compound  system  functional  remark  ionisation energy (mean of both faces) [eV]  electron affinity (mean of both faces) [eV]  calculated band gap (counting any surface states) [eV]
free-standing (100) slab of antipolar orthorhombic (Pbca) Hf0.5Zr0.5O2 with 6 cation layers  Miller indices referred to a 10.0 × 5.2 × 5.1 Å cell, alternating Hf and Zr planes, 1 HF adsorbed per 27 Å² cell on each surface  HSE06 on r²SCAN+rVV10 geometries  not checked against measurements; sensitive to the arrangement of H; the k-mesh can miss a band edge  8.91  3.27  5.63